Computed values

DFT (r2SCAN) predicts that Zr6IrSn2 (P-62m) has an interband ε2 (3 eV) of 13 and an interband ε2 (5 eV) of 10.
DFT (r2SCAN) predicts that Ag3 Al2 Ga8 (C2/m, monoclinic) has an interband ε2 (3 eV) of 13 and an interband ε2 (5 eV) of 2.8.
DFT (r2SCAN) gives Ir1 Pd1 Zn6 (Pmm2, orthorhombic) a resistivity times mean free path along worst axis of 24.8 ×10⁻¹⁶ Ω m².
DFT (r2SCAN) predicts that Ag2 Ba1 Mg4 (P42/mnm, tetragonal) has a plasma frequency of 4.50 eV, a rms Fermi velocity of 6.17 ×10⁵ m/s, a resistivity times mean free path of 16.5 ×10⁻¹⁶ Ω m², a lowest plasma frequency of 4.21 eV, a highest plasma frequency of 5.05 eV and a resistivity times mean free path along best axis of 13.6 ×10⁻¹⁶ Ω m².
DFT (r2SCAN) gives LaIr3Si2 (Imma) a reflectance (450 nm) of 49 %, a reflectance (550 nm) of 50 %, a reflectance (633 nm) of 47 % and a reflectance (650 nm) of 47 %.
r2SCAN+U predicts that Cs1 H1 Mn1 O10 P3 (C2, monoclinic) has an electron mass (along a) of 0.58 m_e and an electron mass (along b) of 0.59 m_e.
r2SCAN+rVV10 predicts that Ag3 Cl6 Na1 (Cmmm, orthorhombic) has a field gradient Vzz (Na) of 0.72 ×10²¹ V/m², a field gradient's asymmetry (Na) of 0.68, a quadrupole coupling size (Na) of 1.82 MHz and a highest NQR line (Na) of 0.978 MHz.
DFT (r2SCAN) predicts that MgHf3Co8 (P3m1) has a mean Bader charge (Mg) of 1.57 e, a mean Bader charge (Hf) of 1.41 e and a mean Bader charge (Co) of -0.73 e.
DFT (r2SCAN) gives Ba2Pt5Ga4 (Fmmm) a field gradient Vzz (Ba) of -8.22 ×10²¹ V/m², a field gradient's asymmetry (Ba) of 0.56, a quadrupole coupling size (Ba) of 46.9 MHz, a highest NQR line (Ba) of 24.6 MHz, a field gradient Vzz (Ga) of -8.42 ×10²¹ V/m² and a field gradient's asymmetry (Ga) of 0.43.
DFT (r2SCAN) gives Ca3 Ru1 (Pnma, orthorhombic) a reflectance (450 nm) of 57 %, a reflectance (550 nm) of 56 %, a reflectance (633 nm) of 55 % and a reflectance (650 nm) of 55 %.
DFT (r2SCAN) gives Sc1 Sn2 Y2 (P4/mbm, tetragonal) an energy of formation of -0.79 eV/atom.
r2SCAN with spin–orbit coupling predicts that W3Mn3C (Fd-3m) has a spin magnetisation of 0.40 T.
DFT (r2SCAN) predicts that Bi2 Cu1 Pd5 (Pmma, orthorhombic) has a mean interband ε2 from 800 to 2500 nm of 45.
DFT (r2SCAN) gives O7 Sr1 V2 Zn1 (P21/c, monoclinic) a shear modulus of 36.8 GPa, a Young's modulus of 96.5 GPa, a Poisson ratio of 0.31, a density of 4.14 g/cm³, a hydrostatic bulk modulus of 82.7 GPa and a universal anisotropy index of 0.52.
r2SCAN with spin–orbit coupling predicts that C2 Lu1 Na1 O6 (C2/c, monoclinic) has a valence spin splitting of 0.00 meV, a valence spin splitting coefficient α of 0.00 eV Å, a conduction spin splitting of 0.00 meV and a conduction spin splitting coefficient α of 0.00 eV Å.
DFT (r2SCAN) gives Au4 Ca1 Pd7 (P-1, triclinic) an energy of formation of -0.26 eV/atom.